compound & symmetry & method & surface energy [J/m²] \\
\hline
C$_{2}$TlZr$_{4}$(130) slab & No. 63 & r2SCAN & 1.6 \\